Simulation summary

crystal & symmetry & case & functional & remark & calculated band gap E$_g$ [eV] \\
\hline
Nb$_2$WReS$_8$ & Amm2 & - & DFT-HSE06 & - & 0.00 \\
low-temperature monoclinic BaBiO$_3$ & P2$_1$/c & +1% biaxial strain in the (001) plane & DFT-HSE06 & - & 0.68 \\
CsRbK2Sr4Bi4 & I4mm & +1.6% biaxial strain in the (001) plane & DFT-HSE06 & - & 1.05 \\
C4H12AuN2O6 & C2/c & using the C4H12CuN2O6 cell parameters & HSE06+D3(BJ) & doubtful: the cell isn't fully relaxed & 0.00 \\
hexagonal perovskite barium nickelate & - & biaxially strained by +2% in the (11-20) plane & DFT-HSE06 & - & 3.14 \\
Ni$_5$O$_8$ & F-43m & - & DFT-PBEsol & - & 0.00 \\
LaMnSbO$_6$ & P312 & -2% biaxial strain in the (0001) plane & mBEEF & - & 2.62 \\
W$_3$TaS$_6$Se$_2$ & P3m1 & - & rVV10 & - & 0.00 \\
ordered Ba$_{0.5}$Sr$_{0.5}$Cl$_2$ & P4/mmm & +0.8% biaxial strain in the (110) plane & DFT-HSE06 & - & 6.38 \\
C$_{14}$H$_4$S$_{12}$ & P-1 & +3% uniaxial strain along [010], other dimensions held & HSE06+D3 & doubtful: the cells may differ in a second way, such as a distortion that only some of them made, so their differences needn't come from the stated change & 2.14 \\
InGaSSe & Pmn21 & +1% biaxial strain in the (001) plane & DFT (LDA) & - & 1.28 \\
C$_2$H$_8$ClNOSi & P-1 & - & evGW0@PBEsol & - & 8.39 \\